Calculated properties

When trigonal W₂Ta₂S₃Se₅ [P3m1, no. 156] is calculated with HSE06, the density of states within about 0.4 eV of the Fermi energy is 0.282 states/eV per atom.